DFT results

| crystal | symmetry | method | calculated Eg [eV] |
|---|---|---|---|
| cubic Sr4SeS3 | Pm-3m, cubic | HSE03 | 3.12 |